DFT results

When a neutral Hf vacancy (site 1 of 5) in Hf5ZrC3N3 in P3m1 (36-atom cell) is calculated with r2SCAN+SOC, the density of states within about 0.4 eV of the Fermi energy is 0.190 states/eV per atom. When Y2Sc2O in P4/mmm is calculated with GGA-PBEsol, the density of states within about 0.4 eV of the Fermi energy is 1.099 states/eV per atom.